DFT results

Crystal, Symmetry, Functional, V/N [Å^3/atom]
hexagonal Co1 Rh1, P-6m2, DFT-PBE, 12.8